DFT results

With LAK on r2SCAN geometries, we obtain for an H atom (neighbours Zn at 1.66 Å (which has 4 O); nearest O at 1.96 and 2.36 Å) with the most spin in its sphere at interstitial H (charge 0; as H on metal; nearest metals Zn at 1.7 Å, Ga at 2.4 Å, In at 2.7 Å, Zn at 2.8 Å and Ga at 2.9 Å) in amorphous form of InGaZnO₄ (remark: a learned potential made the glass; the structure isn't a minimum in HSE06; this form is never the stable one in HSE06) a local s spin magnetization inside the PAW sphere of 0.208 electrons.

Calculations on a Zn atom (neighbours O at 1.89, 1.95 and 2.01 Å; nearest metal Ga at 2.62 Å; 2.51 Å from the defect) at an O vacancy holding one H (charge 0; as H on metal; the missing O was bonded to 2 Ga and 1 Zn; nearest metals Ga at 1.6 Å, Ga at 1.9 Å, Zn at 2.5 Å, Zn at 3.0 Å and Zn at 3.3 Å) in amorphous GaZnO_x (Ga/Zn = 1/1) with r²SCAN (remark: a learned potential made the glass; this form is never the stable one in HSE06) yield a local s spin magnetization inside the PAW sphere of 0.025 electrons, a p spin population ρ_p inside the atom's PAW sphere of 0.049 electrons and an on-site d spin population (PAW sphere) of 0.023 electrons.

Calculations on an O atom (neighbours Ga at 1.93 Å (which has 4 O), Ga at 1.94 Å (4 O), Ga at 2.13 Å (4 O), Ga at 2.16 Å (4 O); 1.75 Å from the defect) at an O vacancy (charge +1; the missing O was bonded to 2 Ga and 2 Zn; nearest metals Ga at 2.0 Å, Ga at 2.1 Å, Zn at 2.5 Å, Zn at 2.7 Å and Ga at 3.1 Å) in amorphous Ga-Zn oxide (Ga:Zn = 5:1) with LAK on r2SCAN geometries (remark: a learned potential made the glass; this form is never the stable one in HSE06) yield a local s spin magnetization inside the PAW sphere of 0.024 electrons and a p spin population ρ_p inside the atom's PAW sphere of 0.055 electrons.

Calculations on a Ga atom (neighbours O at 1.83, 1.88, 1.91, 1.92 and 2.09 Å; nearest metal Ga at 2.80 Å; 4.61 Å from the defect) at an O vacancy (charge +1; the missing O was bonded to 3 Ga; nearest metals Ga at 1.9 Å, Ga at 2.3 Å, Ga at 2.5 Å, Ga at 2.7 Å and Ga at 2.9 Å) in amorphous Ga2O3 with HSE06 on r2SCAN geometries (remark: a learned potential made the glass; the structure isn't a minimum in HSE06; this form is never the stable one in HSE06) yield a local s spin magnetization inside the PAW sphere of 0.006 electrons, a p spin population ρ_p inside the atom's PAW sphere of 0.006 electrons and an on-site d spin population (PAW sphere) of 0.001 electrons.